We ran r²SCAN+rVV10 on BiFeO (P2/c) and found that its volume is 18 Å³/atom. We ran r²SCAN with spin–orbit coupling on p-type carriers in kieserite (MgSO$_{4}$·H$_{2}$O) (remark: The holes are so heavy that they may hop rather than move in bands, which the calculation assumes) and found that its peak thermoelectric power factor per relaxation time at 300 K is 8.7 ×10¹⁰ W/(m K² s), its peak thermoelectric power factor per relaxation time at 600 K is 14 ×10¹⁰ W/(m K² s) and its peak thermoelectric power factor per relaxation time at 900 K is 16 ×10¹⁰ W/(m K² s).